DFT results

Crystal	Symmetry	measured	Method	Result
Zn2GeO4	Pbam	-	r2SCAN	magnetic moment 0.00 μB/atom
α-O₃W	P4/nmm	O3W (P21/c): formation enthalpy = -200 kcal/mol	r2SCAN	formation energy -2.30 eV/atom
As₁₀P₄Sr₃	P2₁/c	-	r2SCAN+rVV10	density 4.37 g/cm³; energy above competing phases 47 meV/atom; cohesive energy 3.47 eV/atom
AgLiO₄Sr₂	P4/mmm	-	HSE06	calculated band gap 2.21 eV